Q: What does B3LYP-D4/C-PCM with no outer waters give for aqueous [Cr(OH)3(H2O)3] (octahedral, quartet)?
A: The bond length R(Cr–OH) is 1.907 Å, the distance from Cr to the nearest coordinated water oxygen is 2.141 Å and the largest Cr–O<sub>w</sub> bond distance is 2.147 Å.

Q: What does B3LYP-D4/C-PCM with no outer waters give for [Cr(OH)<sub>2</sub>(H<sub>2</sub>O)<sub>4</sub>]⁺ in aqueous solution (octahedral, quartet)?
A: The bond length R(Cr–OH) is 1.877 Å, the distance from Cr to the nearest coordinated water oxygen is 2.059 Å and the largest Cr–O<sub>w</sub> bond distance is 2.110 Å.